- HfO2/SiO2 on (001) Si0.75Ge0.25 coherently strained to silicon, Ge atom (bonded to 3 Si at 2.40 to 2.48 Å; 2.0 Å from the defect's centre; 7.4 Å into the Si0.75Ge0.25 from the Si0.75Ge0.25/SiO2 interface at the channel's lower face) at a Si vacancy (charge -1; spin moment 1 μB; 7.3 Å into the Si0.75Ge0.25 from the Si0.75Ge0.25/SiO2 interface at the channel's upper face) in a stack: PBEsol ΔSCF on HSE06 geometries (remark: atoms' shifts narrowly missed their lab check; one small model of the interface; the alloy is an ordered stand-in) initial-state component of the Ge 2p binding-energy shift, referenced to the average peak position inside the pristine Si0.75Ge0.25 -0.64 eV, Ge 2p final-state shift vs. the average peak position in the interior of the pristine Si0.75Ge0.25 -0.21 eV
- diamond-cubic Ge (Fd-3m), Ga on Ge's site next to N on Ge's site, at the measured lattice, charge 0, atom: Ge with 1 N at 2.08 Å and 3 Ge at 2.50 to 2.52 Å, 2.1 Å from the defect: r2SCAN ΔSCF (remark: such values missed their lab check; one k-point can split like atoms by about 0.3 eV) Ge 2p BE shift due to initial-state effects, relative to the perfect lattice 0.56 eV